Simulation summary

VCu2Bi (No. 139) was studied in r²SCAN+rVV10, where its E_f equals 0.12 eV/atom.
manganese disilicide (No. 64) was studied in r2SCAN, where its E_f equals -0.21 eV/atom.
CuIn2Si2N5 (No. 36) was studied in r²SCAN+rVV10, where its E_f equals -0.63 eV/atom.
Within r²SCAN+rVV10, ZrNbTe5 (No. 63) (no spin) is found to have an E_f of -0.67 eV/atom.
LaRuF7 (No. 2) was studied in r²SCAN+rVV10, where its E_f equals -3.10 eV/atom.
TiMn3RuP4 (C2/m) was studied in r²SCAN+rVV10, where its E_f equals -0.71 eV/atom.
CoGaNbO6 (No. 13) was studied in r²SCAN+U, where its E_f equals -2.03 eV/atom.
CaMnTiN3 (Pmmn) was studied in r2SCAN, where its E_f equals -1.28 eV/atom.
Mo5Si2 (Pmm2) was studied in r2SCAN, where its E_f equals -0.31 eV/atom.
K2CuBi (No. 63) was studied in r²SCAN+rVV10, where its E_f equals -0.29 eV/atom.
Within r2SCAN, Mg2MnWN4 (No. 4) is found to have an E_f of -0.92 eV/atom.
Within r²SCAN+rVV10, MoSn3As6 (No. 4) is found to have an E_f of -0.08 eV/atom.
ZnIr2S5 (No. 12) was studied in r²SCAN+rVV10, where its E_f equals -0.53 eV/atom.
Fe6ScGa2Ir3O18 (P-31m) was studied in r2SCAN, where its E_f equals -1.60 eV/atom.
Within r²SCAN+rVV10, MoNSeO7 (No. 14) is found to have an E_f of -1.11 eV/atom.
LaMg2AsS5 (No. 2) was studied in r²SCAN+rVV10, where its E_f equals -1.46 eV/atom.
Cu2AuGe (No. 31) was studied in r2SCAN, where its E_f equals 0.07 eV/atom.
Within r2SCAN, Fe3Rh4 (No. 12) is found to have an E_f of -0.10 eV/atom.
KCrSe2 (No. 227) was studied in r²SCAN+rVV10, where its E_f equals -1.05 eV/atom.
Within r²SCAN+rVV10, MgMoF8 (No. 4) is found to have an E_f of -3.02 eV/atom.
ZnTi2GeS6 (No. 8) was studied in r²SCAN+rVV10, where its E_f equals -1.03 eV/atom.
Within r²SCAN+rVV10, AlTaWO7 (No. 52) is found to have an E_f of -2.83 eV/atom.
Li6Nb4Mn5H30 (No. 12) was studied in r2SCAN, where its E_f equals -0.21 eV/atom.
Within r2SCAN, Ba3SrO3 (No. 160) is found to have an E_f of -2.34 eV/atom.